Computed values

Compound  Space group  System  Method  Remark  Result
ordered Sc<sub>0.5</sub>Ga<sub>0.5</sub>BN<sub>2</sub>  No. 65  -  r2SCAN meta-GGA  -  formation energy from the elements 0.29 eV atom⁻¹
Cd<sub>4</sub>Zn<sub>2</sub>SeTe<sub>5</sub>  No. 156  -  HSE06 hybrid DFT  -  calculated electronic band gap 1.38 eV
Zr2AuAs4  P-4m2  on the lattice of Zr2CuAs4  OFR2  -  D(E) averaged from about 0.2 eV below to about 0.2 eV above E<sub>F</sub> 0.256 states/eV per atom
ordered Ge<sub>0.5</sub>Si<sub>5.5</sub>C  No. 160  -1.6% uniaxial strain along [0001]  GFN1-xTB (tight binding)  -  calculated electronic band gap 0.00 eV
MgLuNO  No. 123  +3% biaxial strain in the (110) plane, other dimensions held  rSCAN  -  strain energy per atom 26.12 meV per atom; half-trace of the in-plane stress tensor (compression negative) 11.24 GPa
La2Ni3Ge  P-6m2  -0.5% biaxial strain in the (0001) plane  HSE06 hybrid DFT  -  cell volume per atom 20.0 A^3/atom
SnK<sub>2</sub>Se<sub>3</sub>  No. 2  -0.5% biaxial strain in the (001) plane  r2SCAN meta-GGA  without LO-TO splitting  top zone-centre optical mode 267 cm-1
Ag<sub>2</sub>NiSi  No. 139  -  BLYP  -  formation energy from the elements 0.30 eV atom⁻¹